DFT results

Q: What does r2SCAN+rVV10 give for C18H20N2NiO4 (P-1)?
A: The 2p orbital population per N atom (occupied states) is 3.3, the centre of gravity of the occupied N 2p states with respect to the top of the valence band is -6.60 eV, the 1s orbital population per H atom (occupied states) is 0.6, the centre of gravity of the occupied H 1s states with respect to the top of the valence band is -6.10 eV, the 3d orbital population per Ni atom (occupied states) is 8.5 and the centre of gravity of the occupied Ni 3d states with respect to the top of the valence band is -1.54 eV.

Q: What does r2SCAN+U+rVV10 give for CsMnTiBr6 (C2)?
A: The 4p orbital population per Br atom (occupied states) is 5.5 and the centre of gravity of the occupied Br 4p states with respect to the top of the valence band is -2.44 eV.

Q: What does r2SCAN meta-GGA give for CoAu2Sn6 (P21/c)?
A: The 5p orbital population per Sn atom (occupied states) is 2.5 and the E$_F$-referenced center of mass of the occupied Sn 5p partial DOS is -3.52 eV.

Task: estimate the r2SCAN meta-GGA result for La3OsO8 (P-1).
Answer: 2p orbital population per O atom (occupied states) 4.7 and centre of gravity of the occupied O 2p states with respect to the top of the valence band -3.07 eV

Q: What does r2SCAN meta-GGA give for Nb3Te4 (C2/m)?
A: The 4d orbital population per Nb atom (occupied states) is 4.3, the E$_F$-referenced center of mass of the occupied Nb 4d partial DOS is -2.36 eV, the 5s orbital population per Te atom (occupied states) is 1.7, the E$_F$-referenced center of mass of the occupied Te 5s partial DOS is -11.93 eV, the 5p orbital population per Te atom (occupied states) is 4.2 and the E$_F$-referenced center of mass of the occupied Te 5p partial DOS is -3.66 eV.

Q: What does r2SCAN meta-GGA give for orthorhombic LaPd$_5$Si$_2$ (Immm, no. 71)?
A: The 5d orbital population per La atom (occupied states) is 2.0, the E$_F$-referenced center of mass of the occupied La 5d partial DOS is -2.71 eV, the 4f orbital population per La atom (occupied states) is 0.2, the E$_F$-referenced center of mass of the occupied La 4f partial DOS is -2.30 eV, the 4d orbital population per Pd atom (occupied states) is 9.3 and the E$_F$-referenced center of mass of the occupied Pd 4d partial DOS is -3.60 eV.

Task: estimate the r2SCAN meta-GGA result for tetragonal Sc$_2$Rh$_4$ZnAl (P4/mmm, no. 123).
Answer: 3d orbital population per Sc atom (occupied states) 1.8, E$_F$-referenced center of mass of the occupied Sc 3d partial DOS -2.58 eV, 4d orbital population per Rh atom (occupied states) 8.5, E$_F$-referenced center of mass of the occupied Rh 4d partial DOS -2.41 eV, 3d orbital population per Zn atom (occupied states) 10 and E$_F$-referenced center of mass of the occupied Zn 3d partial DOS -6.74 eV

Q: What does r2SCAN+rVV10 give for orthorhombic C$_8$H$_{12}$S$_2$ (Cmce, no. 64)?
A: The 2p orbital population per C atom (occupied states) is 3.2, the 1s orbital population per H atom (occupied states) is 0.7, the centre of gravity of the occupied H 1s states with respect to the top of the valence band is -5.94 eV, the 3p orbital population per S atom (occupied states) is 4.2 and the centre of gravity of the occupied S 3p states with respect to the top of the valence band is -2.71 eV.

Q: What does r2SCAN meta-GGA give for monoclinic Ti$_6$Nb$_2$Al (C2/m, no. 12)?
A: The 3d orbital population per Ti atom (occupied states) is 2.9, the E$_F$-referenced center of mass of the occupied Ti 3d partial DOS is -1.28 eV, the 4d orbital population per Nb atom (occupied states) is 4.6, the E$_F$-referenced center of mass of the occupied Nb 4d partial DOS is -1.71 eV, the 3p orbital population per Al atom (occupied states) is 2.5 and the E$_F$-referenced center of mass of the occupied Al 3p partial DOS is -2.54 eV.

Q: What does r2SCAN meta-GGA give for monoclinic NaAcH$_2$F$_6$ (C2/c, no. 15)?
A: The 6d orbital population per Ac atom (occupied states) is 0.8, the centre of gravity of the occupied Ac 6d states with respect to the top of the valence band is -1.89 eV, the 5f orbital population per Ac atom (occupied states) is 0.4, the centre of gravity of the occupied Ac 5f states with respect to the top of the valence band is -1.42 eV, the 1s orbital population per H atom (occupied states) is 0.3 and the centre of gravity of the occupied H 1s states with respect to the top of the valence band is -5.55 eV.

Task: estimate the r2SCAN+rVV10 result for monoclinic Nb$_7$S$_{12}$ (C2/m, no. 12).
Answer: 4d orbital population per Nb atom (occupied states) 4.1, 3p orbital population per S atom (occupied states) 4.4 and E$_F$-referenced center of mass of the occupied S 3p partial DOS -3.56 eV

Q: What does r2SCAN meta-GGA give for Mn6Ge2N (P-4m2)?
A: The 3d orbital population per Mn atom (occupied states) is 5.6, the E$_F$-referenced center of mass of the occupied Mn 3d partial DOS is -3.21 eV, the 4s orbital population per Ge atom (occupied states) is 1.6, the E$_F$-referenced center of mass of the occupied Ge 4s partial DOS is -9.21 eV, the 4p orbital population per Ge atom (occupied states) is 3.5 and the E$_F$-referenced center of mass of the occupied Ge 4p partial DOS is -3.60 eV.

Task: estimate the r2SCAN meta-GGA result for Sr3CuGa2 (Pnma).
Answer: 3d orbital population per Cu atom (occupied states) 9.8, E$_F$-referenced center of mass of the occupied Cu 3d partial DOS -3.02 eV, 4s orbital population per Ga atom (occupied states) 1.7, E$_F$-referenced center of mass of the occupied Ga 4s partial DOS -5.84 eV, 4p orbital population per Ga atom (occupied states) 3.1 and E$_F$-referenced center of mass of the occupied Ga 4p partial DOS -1.19 eV

Q: What does r2SCAN meta-GGA give for orthorhombic MgPd$_2$As (Cmcm, no. 63)?
A: The 4d orbital population per Pd atom (occupied states) is 9.3, the E$_F$-referenced center of mass of the occupied Pd 4d partial DOS is -3.43 eV, the 4s orbital population per As atom (occupied states) is 1.7, the E$_F$-referenced center of mass of the occupied As 4s partial DOS is -11.75 eV, the 4p orbital population per As atom (occupied states) is 3.8 and the E$_F$-referenced center of mass of the occupied As 4p partial DOS is -4.55 eV.

Task: estimate the r2SCAN meta-GGA result for cubic Ce$_3$Tl (Pm$\bar{3}$m, no. 221).
Answer: 5d orbital population per Ce atom (occupied states) 2.2, E$_F$-referenced center of mass of the occupied Ce 5d partial DOS -1.22 eV, 4f orbital population per Ce atom (occupied states) 1.2, E$_F$-referenced center of mass of the occupied Ce 4f partial DOS -0.35 eV, 6s orbital population per Tl atom (occupied states) 1.3 and E$_F$-referenced center of mass of the occupied Tl 6s partial DOS -6.53 eV

Task: estimate the r2SCAN+rVV10 result for monoclinic Rb$_3$Ce$_2$MgS$_6$ (C2/m, no. 12).
Answer: 4p orbital population per Rb atom (occupied states) 6.0, E$_F$-referenced center of mass of the occupied Rb 4p partial DOS -11.25 eV, 5d orbital population per Ce atom (occupied states) 2.0, 4f orbital population per Ce atom (occupied states) 1.1, E$_F$-referenced center of mass of the occupied Ce 4f partial DOS -0.91 eV and 3p orbital population per S atom (occupied states) 4.9

Q: What does r2SCAN meta-GGA give for CsLaPdO3 (C2/m)?
A: The 4d orbital population per Pd atom (occupied states) is 8.6, the centre of gravity of the occupied Pd 4d states with respect to the top of the valence band is -2.55 eV, the 2p orbital population per O atom (occupied states) is 4.9 and the centre of gravity of the occupied O 2p states with respect to the top of the valence band is -2.73 eV.

Task: estimate the r2SCAN meta-GGA result for trigonal Mo$_2$C (P$\bar{3}$1m, no. 162).
Answer: 4d orbital population per Mo atom (occupied states) 5.1, E$_F$-referenced center of mass of the occupied Mo 4d partial DOS -3.42 eV, 2p orbital population per C atom (occupied states) 3.2 and E$_F$-referenced center of mass of the occupied C 2p partial DOS -5.47 eV

Q: What does r2SCAN+rVV10 give for monoclinic C$_{16}$H$_8$Ag$_2$F$_6$N$_2$O$_4$ (C2/c, no. 15)?
A: The 4d orbital population per Ag atom (occupied states) is 9.9, the centre of gravity of the occupied Ag 4d states with respect to the top of the valence band is -1.51 eV, the 2p orbital population per C atom (occupied states) is 2.4, the centre of gravity of the occupied C 2p states with respect to the top of the valence band is -5.59 eV, the 2p orbital population per O atom (occupied states) is 4.7 and the centre of gravity of the occupied O 2p states with respect to the top of the valence band is -3.75 eV.

Task: estimate the r2SCAN+rVV10 result for NaSrBiSe3 (P21/m).
Answer: 6s orbital population per Bi atom (occupied states) 2.0, centre of gravity of the occupied Bi 6s states with respect to the top of the valence band -9.85 eV, 6p orbital population per Bi atom (occupied states) 2.3, 4p orbital population per Se atom (occupied states) 5.0 and centre of gravity of the occupied Se 4p states with respect to the top of the valence band -1.41 eV

Q: What does r2SCAN meta-GGA give for tetragonal Pd$_3$CuAl$_4$ (P4/mmm, no. 123)?
A: The 4d orbital population per Pd atom (occupied states) is 9.4, the E$_F$-referenced center of mass of the occupied Pd 4d partial DOS is -4.23 eV, the 3d orbital population per Cu atom (occupied states) is 9.7, the E$_F$-referenced center of mass of the occupied Cu 3d partial DOS is -4.18 eV, the 3p orbital population per Al atom (occupied states) is 2.3 and the E$_F$-referenced center of mass of the occupied Al 3p partial DOS is -4.42 eV.

Q: What does r2SCAN meta-GGA give for orthorhombic TiNb$_2$Ir$_3$ (Cmmm, no. 65)?
A: The 3d orbital population per Ti atom (occupied states) is 2.8, the E$_F$-referenced center of mass of the occupied Ti 3d partial DOS is -2.76 eV, the 4d orbital population per Nb atom (occupied states) is 4.2, the E$_F$-referenced center of mass of the occupied Nb 4d partial DOS is -2.90 eV, the 5d orbital population per Ir atom (occupied states) is 7.9 and the E$_F$-referenced center of mass of the occupied Ir 5d partial DOS is -3.47 eV.

Q: What does r2SCAN meta-GGA give for BaGa2Ge2 (P-3m1)?
A: The 5p orbital population per Ba atom (occupied states) is 5.9, the E$_F$-referenced center of mass of the occupied Ba 5p partial DOS is -13.83 eV, the 4s orbital population per Ga atom (occupied states) is 1.1, the E$_F$-referenced center of mass of the occupied Ga 4s partial DOS is -6.71 eV, the 4p orbital population per Ga atom (occupied states) is 1.9 and the E$_F$-referenced center of mass of the occupied Ga 4p partial DOS is -4.11 eV.

Task: estimate the r2SCAN meta-GGA result for monoclinic BiRh$_3$Te$_5$ (P2/m, no. 10).
Answer: 6s orbital population per Bi atom (occupied states) 1.8, E$_F$-referenced center of mass of the occupied Bi 6s partial DOS -11.41 eV, 6p orbital population per Bi atom (occupied states) 3.0, E$_F$-referenced center of mass of the occupied Bi 6p partial DOS -3.46 eV, 4d orbital population per Rh atom (occupied states) 8.3 and E$_F$-referenced center of mass of the occupied Rh 4d partial DOS -3.10 eV

Task: estimate the r2SCAN meta-GGA result for orthorhombic Fe$_2$CoRhP$_2$ (Pmc2$_1$, no. 26).
Answer: 3p orbital population per P atom (occupied states) 3.7 and E$_F$-referenced center of mass of the occupied P 3p partial DOS -5.78 eV

Q: What does r2SCAN+rVV10 give for orthorhombic PbInBr$_2$Cl (Cmcm, no. 63)?
A: The 6s orbital population per Pb atom (occupied states) is 2.0, the centre of gravity of the occupied Pb 6s states with respect to the top of the valence band is -6.87 eV, the 6p orbital population per Pb atom (occupied states) is 1.3, the 5s orbital population per In atom (occupied states) is 1.9, the centre of gravity of the occupied In 5s states with respect to the top of the valence band is -2.13 eV and the 5p orbital population per In atom (occupied states) is 0.8.

Task: estimate the r2SCAN+rVV10 result for monoclinic NpSn$_2$Cl$_8$ (C2/m, no. 12).
Answer: 6d orbital population per Np atom (occupied states) 2.1, 5f orbital population per Np atom (occupied states) 3.9, centre of gravity of the occupied Np 5f states with respect to the top of the valence band -0.85 eV, 5s orbital population per Sn atom (occupied states) 1.9, centre of gravity of the occupied Sn 5s states with respect to the top of the valence band -4.58 eV and 5p orbital population per Sn atom (occupied states) 1.3

Task: estimate the r2SCAN meta-GGA result for orthorhombic InGa$_6$Al (Amm2, no. 38).
Answer: 5s orbital population per In atom (occupied states) 1.1, E$_F$-referenced center of mass of the occupied In 5s partial DOS -4.87 eV, 5p orbital population per In atom (occupied states) 1.7, E$_F$-referenced center of mass of the occupied In 5p partial DOS -4.15 eV, 4s orbital population per Ga atom (occupied states) 1.2 and E$_F$-referenced center of mass of the occupied Ga 4s partial DOS -5.40 eV

Task: estimate the r2SCAN+U result for Y2MnCrO6 (P21/c).
Answer: 2p orbital population per O atom (occupied states) 5.0 and centre of gravity of the occupied O 2p states with respect to the top of the valence band -3.62 eV

Task: estimate the r2SCAN meta-GGA result for hexagonal Ta$_2$BAs (P6$_3$/mmc, no. 194).
Answer: 4p orbital population per As atom (occupied states) 3.6 and E$_F$-referenced center of mass of the occupied As 4p partial DOS -3.93 eV

Q: What does r2SCAN meta-GGA give for MgHf2Pd2 (P4/mbm)?
A: The 5d orbital population per Hf atom (occupied states) is 3.1, the E$_F$-referenced center of mass of the occupied Hf 5d partial DOS is -2.30 eV, the 4d orbital population per Pd atom (occupied states) is 9.2 and the E$_F$-referenced center of mass of the occupied Pd 4d partial DOS is -4.05 eV.

Task: estimate the r2SCAN meta-GGA result for orthorhombic Ca$_2$Pt$_3$Sn$_5$ (Cmc2$_1$, no. 36).
Answer: 5d orbital population per Pt atom (occupied states) 9.1, E$_F$-referenced center of mass of the occupied Pt 5d partial DOS -3.68 eV, 5s orbital population per Sn atom (occupied states) 1.5, E$_F$-referenced center of mass of the occupied Sn 5s partial DOS -7.55 eV, 5p orbital population per Sn atom (occupied states) 2.8 and E$_F$-referenced center of mass of the occupied Sn 5p partial DOS -3.34 eV